Task: estimate the r2SCAN result for the Hf-Ru-Ir compound Hf₂RuIr in Cmcm.
Answer: R(450 nm) 46 %, R(550 nm) 48 %, R(633 nm) 52 % and R(650 nm) 52 %

Q: What does r2SCAN give for CsGaHP3O10 in C2?
A: The electron density-of-states effective mass is 0.49 m_e, the effective conduction band density of states (300 K) is 8.7e+18 per cm³, the energy separation to the next conduction band is 1.71 eV, the hole eff. mass is 9.0 m_e, the density of states effective mass of holes is 12 m_e and the valence band effective density of states N_v at 300 K is 1.1e+21 per cm³.